ωB97M-V/C-PCM//B3LYP-D4 gives the aqueous oxidation of the Ge-Te bond of GeH2(OH)-TeGeH3 (a cluster model of GeTe) by Br2 (3 further explicit waters, etchant at 1 mol/L, multistep oxidation) (remark: this method missed its lab check; the vibrations don't confirm a saddle) a Gibbs energy of the second transition state relative to the separated reactants (Ge-O forms, Ge-Te breaks and Br-Br breaks, 25 °C) of -20.7 kJ/mol.
ωB97M-V/C-PCM//B3LYP-D4 gives the aqueous cleavage of the Si-O bond of SiF3-OSi(CH3)3 (a cluster model of a silylated oxide or low-k film) by water (helped by H3PO4) (microsolvated by 3 extra waters, 1 mol/L etchant, associative route) (remark: this method missed its lab check; in ωB97M-V/SMD it lies below a neighboring minimum, so is no barrier from that side) a ΔG‡(TS2, H transfer) measured from the separated reactants at 25 °C of 32.0 kJ mol⁻¹.
ωB97M-V/C-PCM//B3LYP-D4 predicts that Si nitride Si-N bond cleavage by F⁻ (Si(OH)$_{3}$-NHSiH$_{3}$ cluster, water as solvent) (1 further explicit water, etchant at 1 mol/L, associative path) (remark: this method missed its lab check; in ωB97M-V/SMD it lies below a neighboring minimum, so is no barrier from that side; with so few waters the separated reactants lie too high, so the etchant seems too reactive) has a ΔG‡(TS2, H transfer) measured from the separated reactants at 25 °C of 35.8 kJ mol⁻¹ and a Gibbs energy ΔG at 25 °C of transition state 3 (silicon–nitrogen bond cleavage accompanied by hydrogen transfer) referenced to infinitely separated reactants of 36.2 kJ mol⁻¹.
r2SCAN-D4/SMD//B3LYP-D4 gives the aqueous cleavage of the Si-O bond of Si(OSiH3)2(CH3)-OSiH3 (a cluster model of a low-k organosilicate) by HF with H3PO4 (3 further explicit waters, etchant at 1 mol/L, its parts already together, associative path) (remark: this method missed its lab check; in ωB97M-V/SMD it lies below a neighboring minimum, so is no barrier from that side) a Gibbs free energy of TS2 (2 H transfers) relative to the separated reactants at 25 °C of 55.7 kJ mol⁻¹.
ωB97M-V/C-PCM//B3LYP-D4 predicts that the HF-aided aqueous reaction of water with the SiO$_{2}$ model cluster SiF$_{3}$-OSi(OH)$_{3}$ that breaks the Si–O bond (microsolvated by 3 extra waters, 1 mol/L etchant, associative route) (remark: this method missed its lab check; in ωB97M-V/SMD it lies below a neighboring minimum, so is no barrier from that side) has a Gibbs free energy of TS2 (2 H transfers) relative to the separated reactants at 25 °C of 28.9 kJ mol⁻¹ and a Gibbs free energy of TS3 (H transfer) relative to the separated reactants at 25 °C of 43.9 kJ mol⁻¹.
r2SCAN-D4/SMD//B3LYP-D4 gives Zr-N bond breaking by aqueous H$_{3}$PO$_{4}$ etchant on surface-oxidized Zr nitride (surface cluster model Zr(OH)$_{3}$-NHZr(OH)$_{3}$) (3 additional explicit water molecules, 1 M etchant, pathway in which the metal first binds the incoming group) (remark: this method missed its lab check; no saddle was found, so a constrained structure stands in for it; includes the metal's uptake of water; the metal may hold too few waters; forms with a further bridge, which can be much lower, were left out) a ΔG(isolated reactants → transition state 2) for cleavage of the Zr–N bond at 25 °C of -127.1 kJ mol⁻¹.
DLPNO-CCSD(T)/CBS//B3LYP-D4 plus ωB97M-V/SMD solvation gives the aqueous cleavage of the Si-O bond of Si(NH2)(OH)2-OSiH3 (a cluster model of silicon oxynitride) by acid hydrolysis with H3O⁺ (3 further explicit waters, etchant at 1 mol/L, associative path) (remark: this method missed its lab check; in ωB97M-V/SMD it lies below a neighboring minimum, so is no barrier from that side) a ΔG‡(TS2, H transfer) measured from the separated reactants at 25 °C of 5.3 kJ mol⁻¹.
LC-ωPBE-D3(BJ)/SMD//B3LYP-D4 predicts that the H$_{3}$PO$_{4}$-assisted hydrolysis of the Si–F bond in Si(OH)$_{3}$-F in aqueous solution (microsolvated by 3 extra waters, 1 mol/L etchant, associative route) (remark: this method missed its lab check; in ωB97M-V/SMD it lies below a neighboring minimum, so is no barrier from that side) has a ΔG‡(TS2, H transfer) measured from the separated reactants at 25 °C of 50.6 kJ mol⁻¹.
PBE0-D3(BJ)/SMD//B3LYP-D4 predicts that Ga(OH)$_{2}$(H$_{2}$O)–PH$_{2}$ + H2O (aqueous Ga–P cleavage, GaP cluster model) (no further explicit waters, etchant at 1 mol/L, hydrolysis) (remark: this method missed its lab check; in ωB97M-V/SMD it lies below a neighboring minimum, so is no barrier from that side; includes the metal's uptake of water; the metal may hold too few waters) has a ΔG(isolated reactants → transition state 2) for cleavage of the Ga–P bond at 25 °C of 20.4 kJ mol⁻¹.
LC-ωPBE-D3(BJ)/SMD//B3LYP-D4 gives the aqueous cleavage of the Si-O bond of Si(OH)2-O in the ring Si(OH)2O(Si(OH)2O)3 (a cluster model of SiO2) by water (in neat water with 3 additional explicit waters, associative route) (remark: this method missed its lab check; in ωB97M-V/SMD it lies below a neighboring minimum, so is no barrier from that side) a ΔG‡(TS2, H transfer) measured from the separated reactants at 25 °C of 67.1 kJ mol⁻¹ and a relative Gibbs energy of TS4 (Si-O bond breaking, 25 °C, separated reactants set to zero) of 60.5 kJ mol⁻¹.
ωB97M-V/SMD//B3LYP-D4 predicts that H$_{3}$O⁺-mediated In–As bond hydrolysis in InCl$_{2}$(H$_{2}$O)–AsH$_{2}$ (InAs cluster model) in aqueous solution (3 more waters included explicitly, 1 mol dm⁻³ etchant, proceeds by hydrolysis) (remark: this method missed its lab check; the vibrations don't confirm a saddle; includes the metal's uptake of water; the metal may hold too few waters) has a ΔG(isolated reactants → transition state 2) for cleavage of the In–As bond at 25 °C of 34.4 kJ mol⁻¹.
PBE0-D3(BJ)/SMD//B3LYP-D4 predicts that the aqueous cleavage of the V-O bond of VO(OH)2-OVO(OH)2 (a cluster model of V2O5) by H3PO4 (3 further explicit waters, etchant at 1 mol/L, a path on which the metal first binds the new group) (remark: this method missed its lab check; in ωB97M-V/SMD it lies below a neighboring minimum, so is no barrier from that side; includes the metal's uptake of water; the metal may hold too few waters; forms with a further bridge, which can be much lower, were left out) has a ΔG‡(TS2, H transfer) measured from the separated reactants at 25 °C of 29.3 kJ mol⁻¹.